Computed values

Compound & Space group & Case & Functional & Result \\
\hline
Ni5Al3 & P3m1 & - & PBEsol & elastic constant C13 101.8 GPa; elastic constant C33 318.8 GPa; elastic constant C44 53.28 GPa; largest spin moment on one atom 0.635 μB; Poisson's ratio (Hill average) 0.339; longitudinal speed of sound in a polycrystal 5.997 km/s \\
PtReSe$_{2}$Te$_{2}$ & P$\bar{3}$m1 & - & rVV10 & elastic constant C13 33.77 GPa; elastic constant C33 45.80 GPa; elastic constant C44 24.62 GPa; largest spin moment on one atom 0.947 μB; Poisson's ratio (Hill average) 0.283 \\
MgLiBN$_{2}$ & I$\bar{4}$m2 & - & AM05+U & elastic constant C13 63.86 GPa; elastic constant C33 165.0 GPa; elastic constant C44 11.09 GPa; Poisson's ratio (Hill average) 0.361; longitudinal speed of sound in a polycrystal 7.960 km/s; transverse speed of sound in a polycrystal 3.708 km/s \\
Al4SnSb2Se & I-42m & on the lattice of Ga4SnSb2Se & PBEsol & elastic constant C13 42.92 GPa; elastic constant C33 79.06 GPa; elastic constant C44 34.43 GPa; Poisson's ratio (Hill average) 0.292; longitudinal speed of sound in a polycrystal 4.697 km/s; transverse speed of sound in a polycrystal 2.547 km/s \\